a freestanding (110)-oriented tetragonal Hf₀.₅Zr₀.₅O₂ (P42/nmc) thin film with a thickness of 6 cation layers (indexed on a 3.6 × 3.6 × 5.2 Å cell, Hf and Zr in alternate planes, with 1 × (3 O replaced by 2 N) on each face per 26 Å² cell) was studied in r2SCAN+rVV10 (remark: not checked against measurements; the film left that phase as it relaxed, and what it became depends on the search), where its ⟨d_bond⟩ in cation layer 1 from the higher-E_vac face equals 2.088 Å, its ⟨d_bond⟩ in cation layer 2 from the higher-E_vac face equals 2.126 Å, its ⟨d_bond⟩ in cation layer 3 from the higher-E_vac face equals 2.136 Å, its ⟨d_bond⟩ in cation layer 4 from the higher-E_vac face equals 2.136 Å, its ⟨d_bond⟩ in cation layer 5 from the higher-E_vac face equals 2.126 Å and its ⟨d_bond⟩ in cation layer 6 from the higher-E_vac face equals 2.088 Å.

Within ωB97X-D3(BJ), the transition state of the gas-phase reaction Si(CH3)2(N(CH3)2)2 + Si(OH)(OSiH3)3 → Si(OH)(CH3)2(N(CH3)2) + Si(OSiH3)3(N(CH3)2) (singlet path; second reactant: a molecular model of a lone silanol; surface modeled: silica) is found to have a Si-N distance (forming bond) of 1.85 Å and a Mayer bond order of the developing silicon–nitrogen bond of 0.80.

Within transition-state theory on optB88-vdW//r2SCAN+rVV10, (dimethylamino)trimethylsilane adsorbed on (3 NH₂ + 1 NH₃) per 4 top Al atoms on AlN(0001) (slab cell with a surface area of 1.00 nm²) (remark: not checked against measurements; the polar slab has an unscreened field) is found to have an Arrhenius desorption activation energy of the intact molecule at 250 °C of 0.65 eV, a lg(k_des/s⁻¹), molecular desorption, T = 150 °C of 9.6, a lg(k_des/s⁻¹), molecular desorption, T = 250 °C of 11.1, a lg(k_des/s⁻¹), molecular desorption, T = 350 °C of 12.1 and a lg(k_des/s⁻¹), molecular desorption, T = 450 °C of 12.8.

Within r2SCAN ΔSCF on r2SCAN+rVV10 geometries, a C atom (in a molecule with no bond to the surface; bonded to H and 2 O) of intact adsorbed HCOOH on α-cristobalite SiO₂ (101) with silanol number α_OH = 4.9 nm⁻² (single silanols) (surface coverage 0.61 nm⁻²) (remark: not checked against measurements; less sure, as electrons probably drifted into a level that the hole pulls down) is found to have a C 1s core-level binding energy shift ΔE_B referenced to C coordinated by H and 2 O in the free HCOOH molecule of -0.19 eV and a final-state (screening) part of the C 1s shift (relative to C bonded to H and 2 O in gaseous HCOOH) of -1.05 eV.